## reaction Ir(MeCp)(cod)(g) + 7 N2H4(g) → Ir(s) + 14 HCN(g) + 33/2 H2(g), cod: 1,5-cyclooctadiene
optB88-vdW//rev-vdW-DF2 results
remark: this method missed its lab check, putting depositions too far uphill
electronic reaction energy: 15.40 eV
reaction free energy with each gas at 1 bar (200 °C): -4.47 eV
reaction free energy with each gas at 1 bar (300 °C): -7.67 eV
reaction free energy with each gas at 1 bar (400 °C): -10.91 eV

## reaction Mo(acac)3(g) + 0.4688 AlH3(N(CH3)3)(g) → Mo(s) + 0.4688 AlH3(g) + 51/16 CH2CCHCCH(g) + 0.4688 HCN(g) + 6 H2O(g), acac: acetylacetonate
r2SCAN+rVV10//rev-vdW-DF2 results
remark: this method missed its lab check, putting depositions too far uphill
electronic reaction energy: 16.83 eV
reaction free energy with each gas at 1 bar (200 °C): 8.95 eV
reaction free energy with each gas at 1 bar (300 °C): 7.47 eV
reaction free energy with each gas at 1 bar (400 °C): 5.99 eV

## reaction Ru(CH3)Cp(CO)2(g) + CH3OH(g) → Ru(s) + CpH(g) + HCHO(g) + 2 CO(g) + CH4(g)
RPBE//rev-vdW-DF2 results
remark: this method missed its lab check, putting depositions too far uphill
electronic reaction energy: 1.78 eV
reaction free energy with each gas at 1 bar (200 °C): -0.51 eV
reaction free energy with each gas at 1 bar (300 °C): -0.93 eV
reaction free energy with each gas at 1 bar (400 °C): -1.34 eV

## reaction 1/2 [RhCl3]2(g) + 3/2 H2(g) → Rh(s) + 3 HCl(g)
RPBE//rev-vdW-DF2 results
remark: this method missed its lab check, putting depositions too far uphill
electronic reaction energy: -1.59 eV
reaction free energy with each gas at 1 bar (200 °C): -2.21 eV
reaction free energy with each gas at 1 bar (300 °C): -2.33 eV
reaction free energy with each gas at 1 bar (400 °C): -2.46 eV

## reaction Ti(N(CH3)2)2Cl2(g) + 1/2 [AlCl3]2(g) + 3/2 H2(g) → TiAl(s) + 2 CH3NCH2(g) + 5 HCl(g)
rev-vdW-DF2 results
remark: this method missed its lab check, putting depositions too far uphill
electronic reaction energy: 8.98 eV
reaction free energy with each gas at 1 bar (200 °C): 5.93 eV
reaction free energy with each gas at 1 bar (300 °C): 5.37 eV
reaction free energy with each gas at 1 bar (400 °C): 4.81 eV

## the reaction Mo(C6H6)2(g) + 4 SiH3Cl(g) → MoSi2(s) + 2 C6H6(g) + 2 SiCl2(g) + 6 H2(g)
RPBE//rev-vdW-DF2 results
remark: this method missed its lab check, putting depositions too far uphill
electronic reaction energy: -0.69 eV
reaction free energy with each gas at 1 bar (200 °C): -3.85 eV
reaction free energy with each gas at 1 bar (300 °C): -4.45 eV
reaction free energy with each gas at 1 bar (400 °C): -5.06 eV